First-principles data

DFT (PBEsol) run on Nb3Te4 (space group P63/m), substitutional silver on the niobium site (Ag_Nb), substitution level 1/12 finished: substitutional energy = 1.78 eV
BEEF-vdW run on Pd3Ge4 (space group R-3m), substitutional cadmium on the palladium site (Cd_Pd) (next to 7 Ge and 1 Pd), substitution level 1/12 (remark: doubtful: it includes the strain energy of another functional's geometry) finished: substitutional energy = 1.52 eV
r2SCAN meta-GGA run on SiN2 (space group Pa-3), substitutional gold on the silicon site (Au_Si), substitution level 1/8 finished: substitutional energy = 8.21 eV
DFT (PBEsol) run on ScMnFe4 (space group F-43m), substitutional osmium on the iron site (Os_Fe), substitution level 1/16 finished: substitutional energy = 0.10 eV
PET-OMat-S (machine-learned potential) run on Sc6As2P3S (space group P-1), substitutional yttrium on the scandium site (Y_Sc) (next to 1 As, 3 P and 2 S), substitution level 1/18 finished: substitutional energy = -0.24 eV
vdW-DF2 run on Co2Pd3Ni3 (space group Cm), substitutional platinum on the palladium site (Pt_Pd) (next to 2 Co, 5 Ni and 5 Pd), substitution level 1/9 (remark: doubtful: it includes the strain energy of another functional's geometry) finished: substitutional energy = -0.20 eV
r2SCAN meta-GGA run on Ti2Co3Ni (space group R-3m), Hf substituting for Ti, 1 in 8 finished: substitutional energy = -2.41 eV
PET-OMat-S (machine-learned potential) run on Y3AuZn2 (space group P-3m1), substitutional silver on the gold site (Ag_Au), substitution level 1/6 finished: substitutional energy = 1.11 eV
HSE06 hybrid DFT run on rhombohedral LaAlO3 (space group R-3c), substitutional gallium on the aluminum site (Ga_Al), substitution level 1/8 (remark: doubtful: it includes the strain energy of another functional's geometry) finished: substitutional energy = 3.37 eV
PET-OMat-S (machine-learned potential) run on Pd13Te3 (space group Fd-3m), Cu substituting for Pd (next to 1 Te), 1 in 26 finished: substitutional energy = 0.29 eV
r²SCAN+rVV10 run on full-Heusler FeCo2Ga, substitutional indium on the iron site (In_Fe), substitution level 1/8 finished: substitutional energy = 1.90 eV
BEEF-vdW run on AgGaTe2 (space group P-4m2), Mg substituting for Ag, 1 in 8 finished: substitutional energy = -1.07 eV
LAK run on MoSi2-type Cr2Al, substitutional zirconium on the chromium site (Zr_Cr), substitution level 1/18 (remark: doubtful: it includes the strain energy of another functional's geometry) finished: substitutional energy = 1.15 eV
WC run on AgInSe2 (space group R-3m), substitutional lead on the indium site (Pb_In), substitution level 1/7 (remark: doubtful: it includes the strain energy of another functional's geometry) finished: substitutional energy = -0.02 eV
r²SCAN+D3(BJ)-ATM+SOC run on HgGa4Sb4Te (space group R3m), Bi substituting for Sb (site 3 of 4), 1 in 16 (remark: doubtful: it includes the strain energy of another functional's geometry) finished: substitutional energy = 0.51 eV
r2SCAN meta-GGA run on triclinic CuWO4, substitutional ruthenium on the copper site (Ru_Cu), substitution level 1/4 (remark: not the ground state; doubtful: it includes the strain energy of another functional's geometry) finished: substitutional energy = 0.16 eV
r2SCAN meta-GGA run on Sc3GaO6 (space group R-3), substitutional germanium on the gallium site (Ge_Ga) (site 1 of 2), substitution level 1/4 finished: substitutional energy = 3.07 eV
PET-OMat-S (machine-learned potential) run on Sr-åkermanite (Sr2MgSi2O7), substitutional lanthanum on the strontium site (La_Sr), substitution level 1/8 finished: substitutional energy = -0.33 eV
r2SCAN meta-GGA run on D0c Pt3Al, substitutional nickel on the platinum site (Ni_Pt) (site 1 of 2), substitution level 1/24 finished: substitutional energy = 0.47 eV
MS0 run on Sr2Pd4CuSi3 (space group P-4m2), substitutional antimony on the silicon site (Sb_Si) (4-fold site), substitution level 1/12 (remark: doubtful: it includes the strain energy of another functional's geometry) finished: substitutional energy = -0.75 eV
OFR2 run on YSc2N3 (space group Pmmn), substitutional hafnium on the scandium site (Hf_Sc) (site 1 of 2), substitution level 1/8 (remark: doubtful: it includes the strain energy of another functional's geometry) finished: substitutional energy = -0.55 eV
DFT (PBEsol) run on Nb4O5 (space group P42/nmc), substitutional bismuth on the niobium site (Bi_Nb), substitution level 1/16 finished: substitutional energy = 4.59 eV
HSE06 hybrid DFT run on CeRu2P2 (space group I4/mmm), Se substituting for P, 1 in 10 finished: substitutional energy = 1.70 eV
r²SCAN+rVV10 run on Heusler TiCo2Al (space group Fm-3m), substitutional yttrium on the titanium site (Y_Ti), substitution level 1/8 finished: substitutional energy = 2.20 eV